## a 3-atom Ru cluster on monolayer 1T-HfS2, unreacted with the surface
rev-vdW-DF2 results
remark: the same calculation in r2SCAN+rVV10 missed its lab check; a much lower form may have been missed; rests on an intact structure that is metastable against reacting with the surface; the heaped form may be barely stable, or a saddle
energy of the heaped or upright form less the flat-lying form: 4.53 eV

## bare Mo(110), C atom (bonded to H, 2 C and Ru, and to Mo of the surface; C-C 1.52 to 1.53 Å, C-Ru 2.12 Å, C-surface Mo 2.29 Å; one of 2 alike) of intact adsorbed (benzene)(1,3-cyclohexadiene)ruthenium, coverage 0.89 per nm²
r²SCAN on r²SCAN+rVV10 geometries results
remark: partly dissociated, with a bond stretched by over 18%
ground-state q$_{Bader}$(C): -0.27 e
final-state partial charge on C from Bader analysis, including the charge of the core hole: -1.06 e
core-hole-induced increase in the adsorbate's Bader electron count (overestimates CT): 0.77
spread of the C 1s initial-state shifts across like atoms (highest minus lowest): 0.17 eV

## gas-phase dissociation Ge(allyl)Cl3⁺ → GeCl3 + allyl⁺
ωB97M-V//ωB97X-D3(BJ) results
remark: not checked against measurements
ΔE$_{diss}$(0 K): 1.41 eV

## dissociation step *Ir(CO)$_{3}$ → *Ir(CO)$_{2}$ + *CO on the (111) facet of Ir
r²SCAN+rVV10//rev-vdW-DF2 results
remark: this method puts whole depositions too far uphill
reaction energy at infinite separation of the adsorbed species: -0.33 eV

## CH3 adsorbed on Al/Rh-terminated RhAl(110) precovered with 7.9 CH3 per nm², slab cell with a surface area of 1.01 nm²
r²SCAN+rVV10//rev-vdW-DF2 results
remark: the same calculation in rev-vdW-DF2 missed its lab check on clean surfaces
adsorption energy E$_{ads}$ (negative = bound): -1.11 eV
ΔE$_{ads}$ relative to the clean surface (positive = weaker adsorption): 0.80 eV

## single gas-phase pair of neutral N and Lu atoms, most stable electronic state found within the spin-unrestricted approach
scalar-relativistic r²SCAN results
twice the total spin projection (2S_z) at 1.4 Å: 2

## β-Si3N4(0001) with 6.0 NH2 and 6.0 NH per nm², band of the rock of NH2 bonded to Si (the lower in wavenumber of 2 such; 2 modes per cell) at the reacting site after the step N-H* + MoF6 → N-MoF5* + HF, 1.5 nm² cell
rev-vdW-DF2 results
remark: such values missed their lab check in r2SCAN+rVV10; the product may have lower forms; less sure, as it couples to atoms that were held
intensity-weighted mean harmonic frequency: 794 cm⁻¹

## aqueous [CrO2(O2)(OH)]⁻, roughly trigonal bipyramidal, singlet, ligand bound by 2 O; ligand, in any protonation state: peroxide
B3LYP-D4/C-PCM with 12 explicit outer waters results
average distance between Cr and the ligand's coordinating O: 1.839 angstrom
d$_{avg}$(Cr=O): 1.591 angstrom
mean Cr–OH bond distance: 1.809 angstrom
number of hydrogen bonds accepted from the solute by outer-shell water molecules: 1
number of hydrogen bonds accepted from outer-sphere water molecules: 5

## zinc-blende InP, bismuth-for-phosphorus substitution, neutral defects at 1e20 cm⁻³
HSE06 (partly with r²SCAN force constants) + T-matrix and Boltzmann transport results
remark: the same calculation in r2SCAN missed its lab check
lattice thermal conductivity κ$_{L}$ at 200 K: 32.6 W/m-K
lattice thermal conductivity κ$_{L}$ at 400 K: 19.2 W/m-K
lattice thermal conductivity κ$_{L}$ at 600 K: 13.4 W/m-K

## 3C-SiC (space group F-43m), tungsten-for-carbon substitution, q = +4, W relaxed off-site to a vacancy–interstitial-like geometry, no electron–phonon scattering, defect density 1e20 cm⁻³
r²SCAN + T-matrix and Boltzmann transport results
remark: this method missed its lab check on dopants that give free carriers; the defect's scattering is probably a little low; may not be converged in the phonon mesh
lattice thermal conductivity at 300 K with defect scattering from force-constant changes only: 163 W/m-K

## OH-terminated amorphous TiO$_{2}$ (4.1 OH nm⁻²), reaction O-H* + Hf(NMe2)4 → O-Hf(NMe2)3* + HNMe2 (Hf(NMe2)4 = tetrakis(dimethylamido)hafnium) at a full inhibitor layer of 3-hexyne (bound by hexyne + H* → C6H11*; 2.7 per nm²), less one molecule per cell,, 1.46 nm² surface unit cell, gas-phase pressure of 10 Pa
transition-state theory on optB88-vdW//r²SCAN+rVV10 results
remark: not checked against measurements; one patch of a glass that a learned potential made; the separated products may be too high; with estimated vibrations
k$_{B}$ T² d ln k$_{des}$/dT for the gaseous product at 250 °C: 0.66 eV
log10 of the first-order rate constant for desorption of the gaseous product in s⁻¹ at 250 °C: 11.6

## polar orthorhombic (Pca21) ZrO2, (011) film at +3% biaxial strain
r²SCAN+rVV10 results
remark: not checked against measurements
orientationally averaged static dielectric constant, clamped cell: 29.1
static dielectric constant perpendicular to the film plane at constant strain: 30.2
mean optical dielectric constant: 5.03
ε$_{a}$ at fixed strain (static, long axis): 22.8
b-axis static k value at fixed strain: 31.1
κ along the polar axis c (static, fixed strain): 33.3

## HfCl$_{4}$ adsorbed on silicon (100)-(2×1) terminated with one Cl per dimer atom, intact molecule, surface coverage 0.85 nm^-2
RPA@PBEsol//r²SCAN+rVV10 results
remark: not checked against measurements
adsorption energy (negative if bound): -0.28 eV

## Zn interstitial in a-Si$_{4}$O$_{5}$N$_{2}$, q = +2, midgap Fermi level, mean over the most stable site in each supercell
PBEsol on r²SCAN geometries results
remark: not checked against measurements; a learned potential made the glass
heat of solution relative to bulk Zn: 2.33 eV
incorporation energy relative to an isolated Zn atom: 0.74 eV

## N dangling bond (backed by three Ga) near the interface of Al$_{2}$SiO$_{5}$ on GaN(0001), 1.1 Å into the GaN from interface 2, the N face, (000-1), of GaN against Al2SiO5, total charge 0, reaction: among the atoms of N• + H2, a step that breaks N-H and forms N-H
RPBE results
remark: one path at one site in one model; not checked against measurements
energy of the final state relative to the initial state: 0.00 eV

## CsCl-type RuAl(110) / CsCl-type RhAl(110) junction, stack given from the bottom up, maximum strain 0.1%, parallel close-packed rows
RPBE results
remark: the same calculation in r2SCAN missed its lab check; an idealized interface
adhesion energy of RhAl on RuAl: 3.96 J/m2

## hydroxylated (101) face of α-cristobalite SiO$_{2}$ with 4.9 OH nm⁻² present as single silanols, band of the Si-O stretch of OH bonded to Si (mixed with the bend of CH bonded to two C and Hf; motion of the slab's own bonds; the lower in wavenumber of 2 such; 2 modes per cell) at the reacting site after the step O-H* + HfCp(NMe2)3 → O-Hf(C5H5)(NMe2)2* + HNMe2, 1.6 nm² per periodic cell
rev-vdW-DF2 results
remark: not checked against measurements; the product may have lower forms
I$_{IR}$ per cell (E ⊥ surface): 54 km/mol

## amorphous Al2O3 with 7.2 OH per nm², Cl atom (in C2H6ClSi; bonded to Si) of reacted SiMe2Cl2 (split into C2H6ClSi (on O) and Cl (with no bond to the surface)), coverage 0.90 per nm²
HSE06 ΔSCF on r²SCAN+rVV10 geometries results
remark: its lab check passed, but had no case like this; one small patch, and a learned potential made the glass; the surface is metastable, as it has a lower form; other products may be lower
Cl 2p3/2 core ionization energy (relative to the vacuum level of the surface with no adsorbate, calibrated using one experimental peak): 204.93 eV

## the gas-phase dissociative electron attachment e⁻ + Mo(EtCp)(CO) → Mo(CO) + EtCp⁻
r²SCAN-D4//ωB97X-D3(BJ) results
remark: not checked against measurements
0 K thermochemical threshold energy: 2.25 eV

## corundum-type Ga$_{2}$O$_{3}$, silver-for-gallium substitution
DD-RSH-CAM results
nearest-neighbour Ag–O distance, charge state -1: 2.07 angstrom
off-center distance of the Ag dopant, charge state -1: 0.10 angstrom
nearest-neighbour Ag–O distance, charge state -2: 2.13 angstrom
off-center distance of the Ag dopant, charge state -2: 0.47 angstrom

## rock-salt TiC Σ17 (223)[1-10] symmetric tilt grain boundary
RPBE results
remark: not checked against measurements; a lower structure may exist
GB energy: 1.706 J/m2

## amorphous In-Ga-Zn oxide (In:Ga:Zn = 1:1:2), O atom (bonded to 1 In and 2 Ga; 2.63 Å from the defect) at an O vacancy holding one H (charge -1; as H on metal; the missing O was bonded to 1 Ga and 2 Zn; nearest metals Zn at 1.6 Å, Zn at 1.9 Å, Ga at 2.0 Å, Zn at 2.9 Å and Ga at 3.3 Å)
r²SCAN results
remark: not checked against measurements; a learned potential made the glass; it may ionize in a larger cell; metals trap two of the electrons, and in HSE06 such forms are almost never as stable as charge +1; without the cell's charged background, about 0.2 eV higher per unit of positive charge; with the core hole its sign may differ
initial-state contribution to the O 1s binding energy shift from the average over O atoms in the defect-free film: -0.11 eV
O 1s BE shift (initial state only, same atom, defective minus pristine): 0.14 eV

## amorphous InGaZnO4 (cooled at 3 K/ps), O atom (bonded to 2 In and 1 Zn; 4.00 Å from the defect) at an O vacancy (charge +2; the missing O was bonded to 3 Ga; nearest metals Ga at 1.7 Å, Ga at 2.1 Å, Ga at 2.7 Å, Ga at 2.7 Å and In at 3.3 Å)
r²SCAN results
remark: not checked against measurements; a learned potential made the glass; includes a lasting rearrangement of the glass; without the cell's charged background, about 0.2 eV higher per unit of positive charge; with the core hole its sign may differ
initial-state contribution to the O 1s binding energy shift from the average over O atoms in the defect-free film: -0.51 eV
O 1s BE shift (initial state only, same atom, defective minus pristine): -0.27 eV

## gaseous PtO(OH)⁺, singlet, cation of: hydroxooxoplatinum
ωB97X-D3(BJ) results
harmonic vibrational wavenumber (mode 1 of 6, in increasing order): 58 cm⁻¹
harmonic vibrational wavenumber (mode 2 of 6, in increasing order): 575 cm⁻¹
harmonic vibrational wavenumber (mode 3 of 6, in increasing order): 603 cm⁻¹
harmonic vibrational wavenumber (mode 4 of 6, in increasing order): 930 cm⁻¹
harmonic vibrational wavenumber (mode 5 of 6, in increasing order): 1138 cm⁻¹
harmonic vibrational wavenumber (mode 6 of 6, in increasing order): 3708 cm⁻¹